Calculated properties

- Fe3Co5 in I4/mmm: WC magnetic moment 1.85 μB/atom
- PdPtGe in P4/nmm, (100) surface, 5.7 Å film: GGA-PBEsol (remark: doubtful) density of states within about 0.2 eV of the Fermi level 0.450 states/eV per atom
- Ba3RaF8 in Pm-3m: r2SCAN+D3(BJ) electron effective mass 0.50 m_e
- Fe5Ir in Cmmm, (100) surface, 8.1 Å film: HISS work function 4.77 eV
- W3S5Te in Cm: GFN1-xTB (tight binding) (remark: doubtful: it relaxed to a cell whose proportions differ from the given one's by over 8%) hole mass (harmonic mean over directions) 0.872 m_e
- sudovikovite (PtSe2), scandium on the platinum site, 1 out of 9: HSE (remark: doubtful: it includes the strain energy of another functional's geometry) substitution energy -2.63 eV
- YMn3AlGa3O12 in R-3: HSE (remark: not the ground state) formation energy -2.28 eV/atom
- Pt10PbGeP2 in I4/mmm: HSEsol volume 15.3 Å³/atom
- Al4Hf2NbC6 in R-3m, tungsten on the hafnium site, 1 out of 8: GGA-PBEsol density of states within about 0.4 eV of the Fermi level 0.184 states/eV per atom
- Hf2InN in R-3m: r²SCAN lattice constant a 3.223 Å, lattice constant c 22.36 Å
- (10-10)-oriented ScHfP2 surface in R-3m, film thickness 4.2 Å: GGA-PBEsol work function 4.04 eV
- Mo3S2SeTe3 in Cm, sheet, layer count 2: r2SCAN+rVV10+SOC computed band gap 0.77 eV